Computed values

We ran rev-vdW-DF2 on the band of the O-H stretch of hydrogen-bonded OH bonded to Si (one mode per cell) at the reacting site after the step O-HfCl(OH)2* + H2O → O-Hf(OH)3* + HCl (earlier: HfCl4 binds at O-H and loses Cl as HCl, then H2O replaces the grafted group's Cl with OH, releasing HCl (twice)) on alpha-cristobalite SiO2 (101) surface carrying 4.9 × 10¹⁴ single silanols/cm² (1.6 nm² cell) (remark: the product may have lower forms) and found that its mean length of the stretching bonds is 0.997 Å.